Task: estimate the B2GP-PLYP-D3(BJ)//ωB97X-D3(BJ) result for the gas-phase dissociation CoCl2(NCMe) → CoCl2 + MeCN (NCMe: acetonitrile) (remark: not checked against measurements).
Answer: bond dissociation energy (BDE) at 0 K 0.91 eV

Task: estimate the r²SCAN-D4//ωB97X-D3(BJ) result for the dissociation of gaseous RuI(CO)4 into RuI(CO)3 and CO (remark: not checked against measurements).
Answer: bond dissociation energy (BDE) at 0 K 1.39 eV

Q: What does B2GP-PLYP-D3(BJ)//ωB97X-D3(BJ) give for the gas-phase dissociation AlMe(AsH3) → AlMe + AsH3 (remark: not checked against measurements)?
A: The bond dissociation energy (BDE) at 0 K is 0.12 eV.

Task: estimate the ωB97M-V//ωB97X-D3(BJ) result for the gas-phase dissociation Rh(Me-amd)(CO)2 → Rh(Me-amd)(CO) + CO (Me-amd: N,N'-dimethylacetamidinato) (remark: not checked against measurements).
Answer: bond dissociation energy (BDE) at 0 K 2.01 eV

Q: What does ωB97M-V//ωB97X-D3(BJ) give for the gas-phase dissociation Ru(CO)4(NCMe) → Ru(CO)3(NCMe) + CO (NCMe: acetonitrile) (remark: not checked against measurements)?
A: The bond dissociation energy (BDE) at 0 K is 1.09 eV.

Q: What does r²SCAN-D4//ωB97X-D3(BJ) give for the gas-phase dissociation Zn(CH2Ph)Cl → Zn(CH2Ph) + Cl (remark: not checked against measurements)?
A: The bond dissociation energy (BDE) at 0 K is 4.49 eV.

Task: estimate the PBE0-D3(BJ)//ωB97X-D3(BJ) result for the dissociation of gaseous SnCl2(OH2) into SnCl2 and H2O (remark: not checked against measurements).
Answer: bond dissociation energy (BDE) at 0 K 0.64 eV

Q: What does PBE0-D3(BJ)//ωB97X-D3(BJ) give for the reaction TaO2(OH)(g) → TaO(OH)(g) + O(g) (remark: not checked against measurements)?
A: The bond dissociation energy (BDE) at 0 K is 6.55 eV.

Q: What does CCSD(T)//ωB97X-D3(BJ) give for the reaction GaHBr(g) → GaBr(g) + H(g) (remark: not checked against measurements)?
A: The bond dissociation energy (BDE) at 0 K is 0.96 eV.

Task: estimate the CCSD(T)//ωB97X-D3(BJ) result for the reaction CH3(g) → CH2(g) + H(g) (remark: not checked against measurements).
Answer: bond dissociation energy (BDE) at 0 K 4.70 eV

Task: estimate the PBE0-D3(BJ)//ωB97X-D3(BJ) result for the gas-phase dissociation ZrOCl → ZrO + Cl (remark: not checked against measurements; a ground state's spin is unsure).
Answer: bond dissociation energy (BDE) at 0 K 4.89 eV

Q: What does PBE0-D3(BJ)//ωB97X-D3(BJ) give for the gas-phase dissociation MgCl(NMe2) → MgCl + NMe2 (remark: not checked against measurements)?
A: The bond dissociation energy (BDE) at 0 K is 2.62 eV.

Q: What does r²SCAN-D4//ωB97X-D3(BJ) give for the reaction MoI2(g) → MoI(g) + I(g) (remark: not checked against measurements)?
A: The bond dissociation energy (BDE) at 0 K is 2.62 eV.

Q: What does r²SCAN-D4//ωB97X-D3(BJ) give for the gas-phase dissociation SrMe → Sr + CH3 (remark: not checked against measurements)?
A: The bond dissociation energy (BDE) at 0 K is 1.60 eV.

Task: estimate the ωB97M-V//ωB97X-D3(BJ) result for the gas-phase dissociation VCl3(SMe) → VCl2(SMe) + Cl (remark: not checked against measurements).
Answer: bond dissociation energy (BDE) at 0 K 3.13 eV

Task: estimate the ωB97M-V//ωB97X-D3(BJ) result for the dissociation of gaseous MoBr2(CO)2 into MoBr2(CO) and CO (remark: not checked against measurements).
Answer: bond dissociation energy (BDE) at 0 K 1.55 eV

Q: What does ωB97M-V//ωB97X-D3(BJ) give for the gas-phase dissociation SnMe(NMe2) → Sn(NMe2) + CH3 (remark: not checked against measurements)?
A: The bond dissociation energy (BDE) at 0 K is 2.47 eV.

Q: What does B2GP-PLYP-D3(BJ)//ωB97X-D3(BJ) give for the gas-phase dissociation MoCpH(CO)3 → MoCp(CO)3 + H (remark: not checked against measurements)?
A: The bond dissociation energy (BDE) at 0 K is 2.81 eV.

Q: What does r²SCAN-D4//ωB97X-D3(BJ) give for the reaction NbOBr3(g) → NbBr3(g) + O(g) (remark: not checked against measurements)?
A: The bond dissociation energy (BDE) at 0 K is 7.65 eV.

Q: What does r²SCAN-D4//ωB97X-D3(BJ) give for the gas-phase dissociation AlH(NH3) → Al(NH3) + H (remark: not checked against measurements; a structure keeps a stray imaginary mode)?
A: The bond dissociation energy (BDE) at 0 K is 2.95 eV.

Q: What does PBE0-D3(BJ)//ωB97X-D3(BJ) give for the reaction SiFClBr(g) → SiFCl(g) + Br(g) (remark: not checked against measurements)?
A: The bond dissociation energy (BDE) at 0 K is 2.24 eV.

Q: What does CCSD(T)//ωB97X-D3(BJ) give for the gas-phase dissociation 2-C4F6 → CF3CC + CF3 (parent molecule: hexafluoro-2-butyne) (remark: not checked against measurements)?
A: The bond dissociation energy (BDE) at 0 K is 5.34 eV.

Q: What does r²SCAN-D4//ωB97X-D3(BJ) give for the gas-phase dissociation Mo(O)EtCl → MoEtCl + O (remark: not checked against measurements; a ground state's spin is unsure)?
A: The bond dissociation energy (BDE) at 0 K is 6.32 eV.

Q: What does ωB97M-V//ωB97X-D3(BJ) give for the reaction HCOCl(g) → ClCO(g) + H(g) (remark: not checked against measurements)?
A: The bond dissociation energy (BDE) at 0 K is 3.87 eV.

Task: estimate the ωB97M-V//ωB97X-D3(BJ) result for the gas-phase dissociation GeBr2I → GeBr2 + I (remark: not checked against measurements).
Answer: bond dissociation energy (BDE) at 0 K 0.76 eV

Q: What does CCSD(T)//ωB97X-D3(BJ) give for the gas-phase dissociation CF3CHF → CF3CH + F (parent molecule: 1,2,2,2-tetrafluoroethyl radical) (remark: not checked against measurements)?
A: The bond dissociation energy (BDE) at 0 K is 5.12 eV.

Q: What does PBE0-D3(BJ)//ωB97X-D3(BJ) give for the gas-phase dissociation InHMe → InMe + H (remark: not checked against measurements)?
A: The bond dissociation energy (BDE) at 0 K is 1.37 eV.

Q: What does B2GP-PLYP-D3(BJ)//ωB97X-D3(BJ) give for the gas-phase dissociation i-C3F7OCH3 → i-C3F7 + OCH3 (parent molecule: heptafluoroisopropyl methyl ether) (remark: not checked against measurements)?
A: The bond dissociation energy (BDE) at 0 K is 3.84 eV.

Task: estimate the B2GP-PLYP-D3(BJ)//ωB97X-D3(BJ) result for the gas-phase dissociation ZnEt2(NMe3) → ZnEt2 + NMe3 (remark: not checked against measurements).
Answer: bond dissociation energy (BDE) at 0 K 0.46 eV

Task: estimate the PBE0-D3(BJ)//ωB97X-D3(BJ) result for the gas-phase dissociation Ta(O)Me2 → TaMe2 + O (remark: not checked against measurements).
Answer: bond dissociation energy (BDE) at 0 K 8.20 eV

Q: What does ωB97M-V//ωB97X-D3(BJ) give for the gas-phase dissociation Nb(NtBu)(OH) → Nb(OH) + NtBu (remark: not checked against measurements; a ground state's spin is unsure)?
A: The bond dissociation energy (BDE) at 0 K is 5.22 eV.

Task: estimate the ωB97M-V//ωB97X-D3(BJ) result for the reaction CHFClBr(g) → CHClBr(g) + F(g) (remark: not checked against measurements).
Answer: bond dissociation energy (BDE) at 0 K 4.64 eV